Computed values

Compound	System	Functional	Remark	Mean initial-state chemical shift in O 1s binding energy with respect to the same sites in the defect-free host [eV]
amorphous InGaZnO4 of low density (4.75 g/cm³)	12 O atoms (those within 4 Å of the defect) at an O vacancy (charge +2; the missing O was bonded to 2 In, 1 Ga and 1 Zn; nearest metals Ga at 2.1 Å, In at 2.2 Å, In at 2.7 Å, Zn at 2.9 Å and Ga at 3.1 Å)	r2SCAN	not checked against measurements; a learned potential made the glass; includes a lasting rearrangement of the glass; without the cell's charged background, about 0.2 eV higher per unit of positive charge	0.35